Computed values

## PdGe4 in P3121
PET-OMat-S (machine-learned potential) results
V/N: 19.0 Å³/atom

## ZrMoWO₈ (zirconium molybdenum tungsten oxide) in No. 8, under 3 GPa pressure
revTPSS results
calculated band gap: 3.12 eV

## Tl2Co2Ga2O9 in Pbam
r2SCAN meta-GGA results
total magnetic moment per atom: 0.01 μB per atom

## Ta₂NbSbO₁₀ in No. 6, +4.5% biaxial strain parallel to (010), zero out-of-plane strain
rev-vdW-DF2 results
calculated band gap: 1.53 eV